Hg$_{2}$Sn$_{3}$S$_{8}$ (space group C2/m) | r²SCAN+rVV10 | ΔH$_{f}$: -0.41 eV per atom